Formula; Space group; Case; Method; Result
GeSc2Te4; I-4m2; (001) in-plane biaxial strain of +0.8%; PBEsol; volume 28.4 Å³/atom
HfZr2TiO8; P2/m; +1% biaxial strain in the (001) plane; r²SCAN; "lattice constant a 4.832 Å; lattice constant b 3.217 Å; lattice constant c 9.459 Å; density 6.062 g/cm³; mean distance to the nearest neighbour 2.044 Å; shortest distance from Hf to its first shell of neighbours 2.089 Å"
CuMnSb; I-4m2; -; PBEsol; volume 17.8 Å³/atom
La2AgZnSb4; P-4m2; -3% biaxial strain in the (001) plane, other dimensions held; PBE; "density of states within about 0.2 eV of the Fermi level 0.215 states/eV per atom; energy relative to the unstrained cell 25.83 meV/atom; mean in-plane stress, positive in tension -5.286 GPa"